r2SCAN-D4//ωB97X-D3(BJ) predicts that the gas-phase dissociative ionization e⁻ + Al(SiMe3)Cl → AlCl + SiMe3⁺ + 2 e⁻ (remark: not checked against measurements) has a reaction threshold energy from thermochemistry at 0 K of 7.53 eV. r2SCAN predicts that an O atom (bonded to 4 Zn; 3.63 Å from the defect) at an O vacancy holding one H (charge +1; as H on metal; the missing O was bonded to 1 In and 2 Ga; nearest metals In at 2.0 Å, Ga at 2.7 Å, Ga at 2.9 Å, Zn at 3.2 Å and Zn at 3.3 Å) in low-density a-InGaZnO4 (ρ = 4.75 g/cm³) (remark: such values missed their lab check; a learned potential made the glass; includes a lasting rearrangement of the glass) has a ¹⁷O quadrupolar coupling constant C_Q of 2.45 MHz and a quadrupolar asymmetry of 0.28. TASK on r2SCAN geometries predicts that In-substituted SiGe (F-43m, 3.7% In occupancy on the Si site, 8.7×10²⁰ cm⁻³) (ordered alloy, periodic array of neutral dopants, at the undoped r2SCAN lattice, no spin-orbit coupling) (remark: the same calculation in HSE06 missed its lab check) has a hole optical effective mass of 0.312 mₑ and an unscreened free-carrier plasma energy of 1.96 eV. r2SCAN predicts that the point defect Al_i in sapphire (Al2O3) (charge +3) (remark: such values missed their lab check, which had only other elements) has an initial-state chemical shift of the aluminum 2p binding energy for one atom 0.0 Å from the centre of the defect, referenced to the perfect lattice of 1.59 eV, an Al 2p binding-energy shift from the defect-free crystal in the initial-state approximation (average of 2 atoms 2.3 Å from the defect center) of 1.35 eV and an Al 2p binding-energy shift from the defect-free crystal in the initial-state approximation (average of 6 atoms 2.8 Å from the defect center) of 1.32 eV. harmonic transition-state theory on r2SCAN+rVV10//rev-vdW-DF2 predicts that the reaction Al(N(CH3)2)(CH3)* → Al(N(CH3)2)* + CH3* on Mo(111) (remark: the same calculation in rev-vdW-DF2 missed its lab check on barriers) has a decadic logarithm of the forward rate coefficient in s⁻¹ at 200 °C of 8.8, a decadic logarithm of the forward rate coefficient in s⁻¹ at 300 °C of 9.7, a decadic logarithm of the forward rate coefficient in s⁻¹ at 400 °C of 10.4 and a log10 of the reverse reaction rate per site in s⁻¹ at unit coverages and 300 °C of 8.6. r2SCAN molecular dynamics gives one impact of a neutral 30 eV Ar atom on (0001) facet of a graphite crystal (incident along the normal, aimed at a point 0.1 Å from the middle of the widest gap between the top atoms, on a line that passes 1.32 Å from C at the top and 1.36 Å from C at the top, slab at 0 K, depths below the host's highest atom, negative above it) (remark: one trajectory, not a mean) a kinetic energy of the substrate at t = 1.1 fs of 0.00 eV, a kinetic energy of the substrate at t = 6.5 fs of 0.00 eV, a kinetic energy of the substrate at t = 12 fs of 0.08 eV, a kinetic energy of the substrate at t = 18.4 fs of 2.05 eV, a kinetic energy of the substrate at t = 20 fs of 3.37 eV and a kinetic energy of the substrate at t = 43.9 fs of 9.49 eV. r2SCAN on HSE06 geometries gives Al on Hf's site in HfO2 [Pca21] (charge 0, spin 1/2, about C1 symmetry, nucleus: Hf with 7 O at 2.01 to 2.36 Å, 2.36 Å from the atom with the most spin) (remark: a lower, rearranged state exists; the electron may be partly the host's own; the isotropic part lacks core polarization) an A_iso(¹⁷⁷Hf) of -9.51 MHz and a ¹⁷⁷Hf anisotropic hyperfine parameter b (A∥ = a + 2b) of 0.09 MHz. PBE0-D3(BJ)//ωB97X-D3(BJ) gives the gas-phase dissociation SiCl2(NEt2) → SiCl(NEt2) + Cl (remark: not checked against measurements) a bond strength (BDE, 0 K) of 2.85 eV. r2SCAN gives a Ga atom (neighbours O at 1.85, 1.87, 1.91 and 1.94 Å; nearest metal Ga at 2.66 Å; 2.3 Å from the defect) at an O vacancy holding one H (charge 0; as H on metal; the missing O was bonded to 2 Ga and 2 Zn; nearest metals Zn at 1.8 Å, Ga at 1.9 Å, Zn at 2.2 Å, Ga at 2.3 Å and Ga at 3.2 Å) in amorphous ternary oxide containing gallium and zinc in a mole ratio of 5 to 1 (remark: a learned potential made the glass; this form is never the stable one in HSE06) a s-orbital spin population in the atom's PAW sphere of 0.023 electrons, an on-site p spin magnetisation within the PAW radius of 0.054 electrons and a net spin of d character in the atom's projector augmented-wave sphere of 0.024 electrons. rev-vdW-DF2//r2SCAN+rVV10 predicts that the reaction N-H* + butanal → N-(butanal·H)* on AlN(0001) with 75% of the surface Al atoms bearing NH2 and 25% bearing NH3 (1.00 nm² cell) (remark: r2SCAN+rVV10 missed its lab check on barriers; the polar slab has an unscreened field) has a transition-state level, with the zero of energy at the separated reactants of 0.26 eV. optB88-vdW//r2SCAN+rVV10 predicts that the reaction Ru(dmbd)(CO)3 → Ru(dmbd)(CO)2* + CO* (Ru(dmbd)(CO)3 = tricarbonyl(2,3-dimethylbutadiene)ruthenium) on bare Ru(0001) (1.01 nm² cell) (remark: not checked against measurements) has a ΔEr for forming the adsorbed products from the non-interacting reactants, with the surface annealed of -3.80 eV. RPBE//r2SCAN+rVV10 predicts that the reaction HBr(g) → Br(surface) + 1/2 H2(g) on Br/Cu(111) with 4.6 Br atoms nm⁻² adsorbed on the originally clean surface (0.66 nm² cell) (remark: r2SCAN+rVV10 missed its lab check) has an average reaction energy from zero to this coverage of -0.87 eV. r2SCAN on HSE06 geometries predicts that V_O–V_O in hexagonal La2O3 [No. 164] (charge -3, spin 3/2, on the O site with 4 La at a mean 2.39 Å and the O site with 4 La at a mean 2.39 Å, about C2h symmetry, nucleus: O with 4 La at 2.35 to 2.45 Å, 4.59 Å from the atom with the most spin, mean of 2 alike) (remark: the ground state is unsure; the sign means little, as η is near 1) has a ¹⁷O nuclear quadrupole coupling e²Qq/h of -0.61 MHz. harmonic transition-state theory on rev-vdW-DF2 predicts that the reaction CuCl* → Cu* + Cl* on Al-terminated θ-CuAl2(001) precovered with 2.7 Al per nm² (1.46 nm² cell) (remark: this method missed its lab check on clean surfaces' barriers; the surface itself rearranges; an adsorbed state may be short-lived; the saddle has no imaginary mode on a rigid slab) has a decadic logarithm of the forward rate coefficient in s⁻¹ at 200 °C of 11.8, a decadic logarithm of the forward rate coefficient in s⁻¹ at 300 °C of 11.9 and a decadic logarithm of the forward rate coefficient in s⁻¹ at 400 °C of 12.0. HSE06 gives the point defect O_Ge in diamond-cubic Ge (in its lowest form at each charge) a min eig(Pij), elastic dipole tensor, q = -2, EF − E_VBM = 0 (positive for expansion) of -14.1 eV, a P2 (principal elastic dipole components ordered P1 ≤ P2 ≤ P3, positive = expansive), q = -2, EF = E_VBM of 0.9 eV and a highest elastic dipole principal value for the defect with charge -2, Fermi level at the top of the valence band (expansion positive) of 2.4 eV. r2SCAN-D4//ωB97X-D3(BJ) predicts that the gas-phase dissociative electron attachment e⁻ + InMe(NH2) → InMe⁻ + NH2 (remark: not checked against measurements) has a reaction threshold energy from thermochemistry at 0 K of 1.37 eV. ωB97M-V gives the gas-phase reaction Mo(NMe2)4 + HF → MoF(NMe2)3 + HNMe2 (remark: not checked against measurements; the reactants first form a complex; a lower saddle may have been missed; the barrier from the reactants' complex may be much higher) a Δ‡H (one step, 298 K, from separated reactants) of -43.3 kJ mol⁻¹, a Δ‡G (one step, 298 K, 1 bar, from separated reactants) of 0.0 kJ mol⁻¹, a Δ‡G (one step, 500 K, 1 bar, from separated reactants) of 30 kJ mol⁻¹, a Δ‡G (one step, 700 K, 1 bar, from separated reactants) of 59 kJ mol⁻¹ and a single-step activation entropy from isolated reactants at T = 298 K, p = 1 bar of -147 J/(mol K). r2SCAN+rVV10 predicts that a 6-atom Ru cluster on bare NiAl(110) (unreacted with the surface) (remark: this method missed its lab check; a larger cell may hold a lower, longer shape; its magnetic state differs between methods) has an energy of the heaped or upright form less the flat-lying form of 0.59 eV. DD-RSH-CAM predicts that Cu on Y's site in YAl3N4 [Cm] (an ordered alloy) (remark: less sure for a partly filled d or f shell; this method missed its lab check) has an E(+2/0) - E_VBM of 1.23 eV, an E_CBM - E(+2/0) of 3.04 eV, an E(0/−1) - E_VBM of 1.64 eV and an E_CBM - E(0/−1) of 2.63 eV. r2SCAN predicts that interstitial H (charge -1; with two electrons trapped on metals) in amorphous In-Ga-Zn oxide (In:Ga:Zn = 4:1:1) (remark: not checked against measurements; a learned potential made the glass; without the cell's charged background, about 0.2 eV higher per unit of positive charge; with the core hole its sign may differ; some sites may ionize in a larger cell; some sites aren't minima in HSE06; some sites include a lasting rearrangement of the glass; most sites are probably less stable than at charge +1) has a defect-induced change in the average initial-state 1s binding energy of the same non-hydroxyl oxygen atoms within 4 Å of the defect (mean across 16 sites) of -0.06 eV, an initial-state O 1s BE shift (avg. over non-OH O within 4 Å of the defect vs. same atoms without it, min. of 16 sites) of -0.20 eV and a ΔBE(O 1s) (initial state, with defect minus without for the same atoms, mean over non-OH O at r ≤ 4 Å from the defect, max over 16 sites) of 0.11 eV. r2SCAN predicts that F substituting for C at the Si-core basal-plane 90° Shockley partial in SiC [No. 186] (4H polytype, Burgers vector 1/3⟨1-100⟩, line along ⟨11-20⟩, glide plane (0001), core structure: glide set, with the double-period reconstruction, one defect per 12.3 Å of line) (remark: not checked against measurements) has a Fermi level above the bulk VBM at which the defect at the core changes between charge states +1 and 0 of 1.67 eV, a Fermi level above the bulk VBM at which the defect at the core changes between charge states 0 and -1 of 2.05 eV, an ε(+3/+1) − E_VBM in the bulk of 0.74 eV, an ε(+1/0) − E_VBM in the bulk of 2.42 eV and an ε(0/-1) − E_VBM in the bulk of 2.60 eV. LDA predicts that (Be, W) co-doped anatase TiO2 (1 Be_Ti + 1 W_Ti in 8 f.u.) (lowest arrangement found, stress-free, space group P1, the ideal anatase cell's axes a ≤ b) (remark: not checked against measurements; includes local shifts around the defects) has a mean Ti polar displacement along the a axis of 0.004 Å, a polar displacement parallel to b averaged over titanium sites of 0.016 Å and an average polar shift of Ti in the c direction of 0.029 Å. r2SCAN gives C on O's site next to a vacancy of O in β-Ga2O3 [C2/m] (charge +2, on the O site with 4 Ga at 1.87 to 2.08 Å and the O site with 3 Ga at 1.84 to 1.94 Å, atom: O with 1 C at 1.57 Å and 2 Ga at 1.94 to 1.96 Å, 1.6 Å from the defect) a net Bader charge on O in the ground state of -1.17 e and a Δq_Bader(O) relative to the pristine bulk of 0.13 e. PBE0-D3(BJ) predicts that the gas-phase reaction NiMe2(cod) → NiMe(cod) + Me (cod: 1,5-cyclooctadiene) has a DH_298 (bond dissociation enthalpy) of 166.9 kJ mol⁻¹ and an entropy change of the reaction at 298 K and 1 bar of 187 J/(mol K). RPBE//rev-vdW-DF2 predicts that the elementary step CHCHC* + * → CCHC* + H* on Al3Ta(110) with Al termination (remark: not checked against measurements) has a reaction energy with each species adsorbed separately of 0.83 eV. B2GP-PLYP-D3(BJ)//ωB97X-D3(BJ) gives the gas-phase ion-pair formation e⁻ + ZnMe(NiPr2) → ZnMe⁻ + NiPr2⁺ (rearranged) + e⁻ (remark: not checked against measurements) a reaction threshold energy from thermochemistry at 0 K of 7.43 eV. r2SCAN predicts that the point defect Ni_i in Ta2N [No. 162] has a Bader charge on Ni of -1.16 e, a magnetic moment on the Ni atom of 0.0 Bohr magnetons, a relaxation volume of 10.6 Å³, a shortest Ni-Ta interatomic distance of 2.32 Å and a shortest Ni-N interatomic distance of 2.56 Å. ωB97M-V/SMD//B3LYP-D4 gives aqueous-phase Si–N bond scission via acidic hydrolysis with H3O⁺ at the Si(NH2)2-NH site of a Si(NH2)2NH(SiH2NH) ring cluster representing silicon nitride (3 further explicit waters, etchant at 1 mol/L, an alternative to the lowest path found, associative path) (remark: this method missed its lab check; ωB97M-V's Si-N barriers are far below those from measured etch rates) an effective activation Gibbs energy at 25 °C (maximum rise above the lowest preceding minimum, reactants included) of 24.4 kJ mol⁻¹. RPBE ΔSCF on r2SCAN+rVV10 geometries predicts that a Cl atom (bonded to 3 Pt of the surface; one of 2 alike) of the adsorbed product of the step MoO2Cl* → MoO2* + Cl* (earlier: MoO2Cl2 dissociates at its bond to Cl) on adsorbate-free Pt(111) (coverage 0.94 per nm²) (remark: not checked against measurements; the program warned about the relaxation's electronic state; the product may have lower forms) has a Cl 2p3/2 CLS vs. Mo-bonded Cl in gas-phase MoO2Cl2 (WF of the adsorbate-free surface added) of -2.47 eV. ωB97M-V/SMD//B3LYP-D4 gives the first intermediate in the cleavage of the Si–O bond of the SiO2 cluster model SiF3-OSi(OH)3 by OH⁻ in water (3 further explicit waters, etchant at 1 mol/L, associative path; at this point: adduct) a WBI of the Si–O bond to the leaving group of 0.69, an intrinsic atomic orbital (IAO) charge on the Si center of 2.00 e and an intrinsic atomic orbital (IAO) charge of the departing oxygen of -1.03 e. r2SCAN+rVV10 predicts that EtOH adsorbed on hydroxylated wurtzite ZnO(10-10), with 3.0 terminal OH, 3.0 bridging OH and 3.0 H2O per nm² (coverage 0.75 per nm², intact) has a sum of the net atomic Bader charges over the adsorbate of -0.01 e and an adsorption-induced vacuum level shift of -0.12 eV. PBEsol + Boltzmann transport with a constant mean free path gives Cu3Au-type HfRh3 (r2SCAN structure) (remark: the same calculation in r2SCAN missed its lab check) a single-band carrier concentration at 295 K from the absolute value of the mean RH of 4.57 ×10²² cm⁻³ and a Hall mobility per nm of mean free path at 295 K of 1.90 cm²/Vs.